Task: estimate the DFT-r2SCAN result for an In-for-Zn substitution in ordered Mg0.375Cd0.375Zn0.25O (C2/m) (sublattice concentration 1/4).
Answer: computed widest gap near the Fermi level 1.539 eV and computed gap between filled and empty levels 0.000 eV

Task: estimate the DFT-PBEsol result for In3La5 (I4/mcm).
Answer: density of states within about 0.4 eV of the Fermi level 1.189 states/eV per atom, shear modulus (Hill average) 15.78 GPa, Young's modulus (Hill average) 42.37 GPa, elastic constant C11 77.68 GPa, elastic constant C12 34.87 GPa and elastic constant C13 31.27 GPa

Task: estimate the BLYP result for an I-for-Se substitution in ordered Mg0.5Cd0.25Zn0.25Se (I-42m) (sublattice concentration 1/16).
Answer: computed widest gap near the Fermi level 1.748 eV and computed gap between filled and empty levels 0.000 eV

Task: estimate the DFT-HSE06 result for a (100) slab of FNbO3Rb2 (~10 Å thick, outermost Rb replaced by K).
Answer: computed smallest direct gap 2.747 eV